Calculations on Ga on Al's site next to N on O's site in θ-Al2O3 (space group C2/m) (charge 0, spin 1/2, on the Al site with 4 O at a mean 1.77 Å and the O site with 3 Al at a mean 1.79 Å, about C1 symmetry, nucleus: Ga with 3 O at 1.82 to 1.86 Å and 1 N at 1.85 Å, part of the defect, 1.85 Å from the atom with the most spin) with HSE06 yield a nuclear quadrupole coupling constant (NQCC) of gallium-69 of 21.2 MHz, a quadrupolar asymmetry parameter ηQ of 0.82, a net spin within the atom's Voronoi cell of 0.001 electrons, a s-orbital spin population in the atom's PAW sphere of -0.007 electrons, a p-projected spin magnetization within the atom's PAW sphere of -0.009 electrons and an integrated d spin density inside the atomic PAW sphere of 0.011 electrons.
Calculations on Fe on Ga's site next to interstitial H in β-Ga2O3 (space group C2/m) (charge 0, spin 2, on the Ga site with 6 O at a mean 2.00 Å, about C1 symmetry, nucleus: Ga with 4 O at 1.81 to 1.86 Å, 3.38 Å from the atom with the most spin) with HSE06 yield a nuclear quadrupole coupling constant (NQCC) of gallium-69 of 17.0 MHz, a quadrupolar asymmetry parameter ηQ of 0.49, a net spin within the atom's Voronoi cell of 0.005 electrons, a s-orbital spin population in the atom's PAW sphere of 0.002 electrons, a p-projected spin magnetization within the atom's PAW sphere of 0.003 electrons and an integrated d spin density inside the atomic PAW sphere of 0.001 electrons.
With PBEsol on HSE06 geometries, we obtain for the point defect Rhᵢ in hexagonal gallium(III) nitride (charge 0, spin 1/2, about C1 symmetry, nucleus: Ga with 4 N at 1.91 to 2.04 Å and 1 Rh at 2.50 Å, 2.5 Å from the atom with the most spin) a nuclear quadrupole coupling constant (NQCC) of gallium-69 of -20.0 MHz and a net spin within the atom's Voronoi cell of 0.007 electrons.